According to B2GP-PLYP-D3(BJ)//ωB97X-D3(BJ), the gas-phase dissociative electron attachment e⁻ + NbF2Cl2 → NbF2Cl⁻ + Cl (remark: not checked against measurements; a ground state's spin is unsure) has a minimum energy thermochemically required for the reaction at 0 K of 2.85 eV.

At the r2SCAN-D4//ωB97X-D3(BJ) level, the gas-phase dissociative electron attachment e⁻ + SiO2 → SiO⁻ + O (remark: not checked against measurements) shows a minimum energy thermochemically required for the reaction at 0 K of 4.28 eV.

At the B2GP-PLYP-D3(BJ)//ωB97X-D3(BJ) level, the electron-attachment-induced cleavage of vapor-phase InCl₂(OCH₂CF₃) into neutral InCl(OCH₂CF₃) and the atomic chlorine anion (remark: not checked against measurements) shows a minimum energy thermochemically required for the reaction at 0 K of 0.18 eV.

According to ωB97M-V//ωB97X-D3(BJ), the gas-phase dissociative ionization e⁻ + AlMe(NMe2)2 → AlMe(NMe2)⁺ + NMe2 + 2 e⁻ (remark: not checked against measurements) has a minimum energy thermochemically required for the reaction at 0 K of 10.12 eV.

At the r2SCAN-D4//ωB97X-D3(BJ) level, the gas-phase dissociative ionization e⁻ + SiH(OMe)3 → Si(OMe)3 + H⁺ + 2 e⁻ (remark: not checked against measurements) shows a minimum energy thermochemically required for the reaction at 0 K of 17.50 eV.

According to r2SCAN-D4//ωB97X-D3(BJ), electron-impact ion-pair formation from gas-phase TaH₂ giving TaH⁺ and H⁻ (remark: not checked against measurements; a ground state's spin is unsure) has a minimum energy thermochemically required for the reaction at 0 K of 9.44 eV.

According to PBE0-D3(BJ)//ωB97X-D3(BJ), the gas-phase DI channel e⁻ + ZnF(NH₂) → 2e⁻ + Zn(NH₂)⁺ + F (remark: not checked against measurements) has a minimum energy thermochemically required for the reaction at 0 K of 13.24 eV.

At the r2SCAN-D4//ωB97X-D3(BJ) level, the electron-attachment-induced cleavage of vapor-phase SO(OH)₂ into neutral SO₂(OH) and the atomic hydrogen anion (parent molecule: sulfurous acid) (remark: not checked against measurements) shows a minimum energy thermochemically required for the reaction at 0 K of 2.72 eV.

At the B2GP-PLYP-D3(BJ)//ωB97X-D3(BJ) level, dissociative electron attachment to gas-phase NbH yielding H⁻ and Nb (remark: not checked against measurements) shows a minimum energy thermochemically required for the reaction at 0 K of 2.15 eV.

According to PBE0-D3(BJ)//ωB97X-D3(BJ), the gas-phase dissociative ionization e⁻ + SnCl2(C2H4) → SnCl2⁺ + C2H4 + 2 e⁻ (remark: not checked against measurements) has a minimum energy thermochemically required for the reaction at 0 K of 10.23 eV.

According to r2SCAN-D4//ωB97X-D3(BJ), the gas-phase ion-pair formation e⁻ + AlH(iBu) → Al(iBu)⁺ + H⁻ + e⁻ (remark: not checked against measurements) has a minimum energy thermochemically required for the reaction at 0 K of 8.55 eV.

At the PBE0-D3(BJ)//ωB97X-D3(BJ) level, the gas-phase DI channel e⁻ + ZnFI → 2e⁻ + ZnF⁺ + I (remark: not checked against measurements) shows a minimum energy thermochemically required for the reaction at 0 K of 12.73 eV.

At the ωB97M-V//ωB97X-D3(BJ) level, the ion-pair process e⁻ + GeH₂(C₂H₄) → [GeH₂]⁻ + [C₂H₄]⁺ + e⁻ (gas phase) (remark: not checked against measurements) shows a minimum energy thermochemically required for the reaction at 0 K of 9.89 eV.

At the CCSD(T)//ωB97X-D3(BJ) level, the gas-phase dissociative electron attachment e⁻ + CH3 → CH2⁻ + H (remark: not checked against measurements) shows a minimum energy thermochemically required for the reaction at 0 K of 4.07 eV.

At the PBE0-D3(BJ)//ωB97X-D3(BJ) level, dissociative electron attachment to gas-phase SiCl(NH₂)₂ forming NH₂⁻ and SiCl(NH₂) (remark: not checked against measurements) shows a minimum energy thermochemically required for the reaction at 0 K of 2.05 eV.

At the B2GP-PLYP-D3(BJ)//ωB97X-D3(BJ) level, the gas-phase ion-pair formation e⁻ + MoSCl → MoS⁺ + Cl⁻ + e⁻ (remark: not checked against measurements; spin-contaminated) shows a minimum energy thermochemically required for the reaction at 0 K of 8.38 eV.